According to DFT-r2SCAN, BePdF<sub>6</sub> in C2 has a formation energy of -2.1 eV atom⁻¹.

At the DFT-r2SCAN level, TcAl<sub>12</sub> in Im-3 shows a formation energy of -0.2 eV atom⁻¹.

At the DFT-r2SCAN level, CoGa2Ge in P42/mnm shows a formation energy of 0.0 eV atom⁻¹.

At the DFT-PBE level, GdMg<sub>4</sub> in R-3m shows a formation energy of 0.0 eV atom⁻¹.

At the DFT-r2SCAN level, Li3AgNb2O4 in R-3m shows a formation energy of -2.1 eV atom⁻¹.

At the DFT-PBE level, TaCuAl in Cmcm shows a formation energy of -0.3 eV atom⁻¹.

At the r²SCAN+rVV10 level, FeGa<sub>4</sub>N<sub>5</sub> in I-4m2 shows a formation energy of -0.6 eV atom⁻¹.

According to r²SCAN+D4, (N<sub>2</sub>S<sub>3</sub>)(AsF<sub>6</sub>)<sub>2</sub> in P1 has a formation energy of -1.6 eV atom⁻¹.